Computed values

Mn2Co2SiGe in P-6m2 (1 + 1 superlattice) was studied in MACE-MPA-0 (machine-learned potential), where its Debye temperature ΘD from the average sound velocity equals 443.1 K.
Within r2SCAN, tetragonal La2FeRuGe2 (lanthanum iron ruthenium germanide) in No. 115 ((1+1) SL) is found to have a Debye temperature ΘD from the average sound velocity of 260.4 K.
Within PET-OMAD-S (machine-learned potential), SrYLuH8 in Pmmm (1 + 1 superlattice) is found to have a Debye temperature ΘD from the average sound velocity of 377.9 K.
Within PET-OMat-S (machine-learned potential), triclinic Ni2GaSiGe2 in No. 1 is found to have a Debye temperature ΘD from the average sound velocity of 413.5 K.
Within PBEsol, Ta2Mo2CoIrRh2 in Pmmm (1 + 1 superlattice) is found to have a Debye temperature ΘD from the average sound velocity of 391.1 K.
trigonal ordered Mo0.5W0.5Al5 in No. 150 ((2+2) SL) was studied in HSE06, where its Debye temperature ΘD from the average sound velocity equals 619.6 K.
Within PET-OMat-S (machine-learned potential), trigonal ZrNbC (zirconium niobium carbide) in No. 156 ((1+1) SL) is found to have a Debye temperature ΘD from the average sound velocity of 372.5 K.
Within PET-MAD-S 1.6 (machine-learned potential), orthorhombic ordered HfV2As0.5P0.5 in No. 38 ((1+1) SL) is found to have a Debye temperature ΘD from the average sound velocity of 412.5 K.